Computed values

Crystal  Theory  Remark  Harmonic ΔG_ads at 200 °C, 10 Pa [eV]  Harmonic ΔG_ads at 300 °C, 10 Pa [eV]  Harmonic ΔG_ads at 400 °C, 10 Pa [eV]
SiI(CH3)3 adsorbed on Mo(110)  rev-vdW-DF2  this method missed its lab check on binding energies  0.09  0.33  0.57